crystal, space group, system, method, remark, result
orthorhombic zirconium disilicide, Cmcm, "chromium-on-silicon substitution, lowest-energy inequivalent site, rich limits bounded by the elemental phases or spontaneous vacancy formation, competing compounds not considered", RPBE on r²SCAN geometries, not checked against measurements, "Cr impurity formation energy in the Zr-rich limit, referenced to bulk Cr 0.52 eV; Cr impurity formation energy in the Si-rich limit, referenced to bulk Cr 1.35 eV"
single Tl impurity in porous organosilicate glass (SiCOH) with methyl groups numbering two-thirds of the Si atoms, -, "defect charge 0, energetically preferred site of each cell, arithmetic mean over cells", DD-PBE0 on r²SCAN geometries, not checked against measurements; the glass is a bond-switching model, solution energy relative to a free Tl atom -0.16 eV
orthorhombic titanium monosilicide, Pnma, cadmium-on-silicon substitution, r2SCAN meta-GGA, not checked against measurements, "Cd impurity formation energy, referenced to bulk Cd and bulk Si 2.68 eV"
hexagonal AlTa2C, P63/mmc, indium-on-carbon substitution, RPBE on r²SCAN geometries, not checked against measurements, "In impurity formation energy, referenced to bulk In and diamond 9.42 eV"